transition-state theory on r²SCAN+rVV10 (no better than guessing on published processes) predicts that the initial uptake of tricarbonyl(trimethylenemethane)ruthenium after the inhibitor 1-hexyne (100 Pa; a full layer wherever it stays) on uncovered TiN(100) compared with amorphous SiO2 having an OH density of 4.1 nm⁻² (under 10 Pa of precursor) (remark: this method missed its lab check on sticking probabilities; first steps on ideal surfaces, not a film's selectivity; one patch of a glass that a learned potential made; the limits are for a further step that takes 1 s or no time; the reference surface relaxed to a lower form; the slab has a lower form; this approach missed its lab check on selectivity; uptake on TiN(100) is rough) has a lower limit of log10 of the uptake rate on TiN(100) over that on SiO2 (250 °C) of -21.7, a lower limit of log10 of the uptake rate on TiN(100) over that on SiO2 (350 °C) of -20.1, a upper limit of log10 of the uptake rate on TiN(100) over that on SiO2 (250 °C) of -18.6 and a upper limit of log10 of the uptake rate on TiN(100) over that on SiO2 (350 °C) of -13.7.